Computed values

monoclinic Nb2W2S5Te3 (Cm) was studied in DFT (LDA), where its density of states within about 0.4 eV of the Fermi level equals 0.462 states/eV per atom.

trigonal HfNi2As2 (P-3m1) was studied in DFT-PBEsol, where its density of states within about 0.4 eV of the Fermi level equals 0.603 states/eV per atom.

Within MS-PBEl, a neutral vacant Al site (next to 6 Al, 2 Co and 6 Ru) in orthorhombic RuCoAl2 (Pmm2) (24-atom cell) is found to have a density of states within about 0.4 eV of the Fermi level of 0.680 states/eV per atom.

Within DFT-PBEsol, Lu at the Ca position in rhombohedral CaTiSb2 (R3m) (1 in 7) is found to have a density of states within about 0.4 eV of the Fermi level of 0.554 states/eV per atom.

Within DFT-PBEsol, neutral interstitial O in tetragonal Ti2InGa (P4/mmm) (32-atom cell) is found to have a density of states within about 0.4 eV of the Fermi level of 0.732 states/eV per atom.

Within DFT-r2SCAN, tetragonal Ti3Ta2NbRu6 (P4mm) is found to have a density of states within about 0.4 eV of the Fermi level of 0.984 states/eV per atom.

As at the S position (site 3 of 4) in hexagonal NbS2 (P-6m2) (1 in 24) was studied in DFT (LDA), where its density of states within about 0.4 eV of the Fermi level equals 0.714 states/eV per atom.

Within HISS, a neutral vacant Hf site in cubic HfCo5 (F-43m) (24-atom cell) is found to have a density of states within about 0.4 eV of the Fermi level of 0.224 states/eV per atom.

A neutral Zr vacancy in Zr2Ir3PtSi4 (P-4m2) (30-atom cell) was studied in DFT-HSE06, where its density of states within about 0.4 eV of the Fermi level equals 0.319 states/eV per atom.

A neutral vacant C site (next to 6 Nb) in trigonal VNbCSn (P-3m1) (32-atom cell) was studied in AM05, where its density of states within about 0.4 eV of the Fermi level equals 0.654 states/eV per atom.

Within r2SCAN+SOC, Hf2Ti3Nb3C4 (P3m1) is found to have a density of states within about 0.4 eV of the Fermi level of 0.631 states/eV per atom.

Ti substituting for W (site 3 of 5) in V2W5C2N5 (P3m1) (20% Ti) was studied in DFT-r2SCAN, where its density of states within about 0.4 eV of the Fermi level equals 0.431 states/eV per atom.